We ran transition-state theory on ωB97M-V//r²SCAN+rVV10 on MoO2Cl2 adsorbed on a full inhibitor layer of trimethoxy(phenyl)silane (bound by SiPh(OMe)3 + H* → SiC8H11O2* + CH4O; 1.8 per nm²) on amorphous Al2O3 with 7.2 OH per nm² (1.11 nm² cell, gas at 10 Pa) (remark: not checked against measurements; one patch of a glass that a learned potential made; the slab has a lower form; with estimated vibrations) and found that its log10 of the equilibrium fractional coverage by the intact molecule at 400 °C, ignoring reactions is -8.1.
We ran transition-state theory on rev-vdW-DF2//r²SCAN+rVV10 on tricarbonyl(trimethylenemethane)ruthenium adsorbed on a full inhibitor layer of (dimethylamino)trimethylsilane (bound by SiMe3(NMe2) + H* → SiC3H9* + C2H7N; 3.3 per nm²), less one molecule per cell, on Si0.5Ge0.5(100) with Si–Ge dimers each carrying OH on the Si and H on the Ge, the OH alternating sides along the row (lateral cell area 1.22 nm², under 10 Pa of gas) (remark: not checked against measurements; one random arrangement of the alloy; with estimated vibrations) and found that its log10 of the equilibrium fractional coverage by the intact molecule at 250 °C, ignoring reactions is -10.0.